First-principles data

monoclinic HgZn3SSe3 in Cm, (001) in-plane biaxial strain of -1.2% by PBEsol => volume 22.8 Å³/atom
monoclinic ordered Ga0.625Al0.375As in Cm, P = 2 GPa by PET-OMat-S (machine-learned potential) => volume 23.0 Å³/atom
tetragonal Mn2Au10AlIn in I4/mmm, spin polarization neglected by BEEF-vdW => volume 18.9 Å³/atom
trigonal TiMoTaC3 in P3m1, ε_[0001] = -3%, uniaxial by r²SCAN => volume 10.4 Å³/atom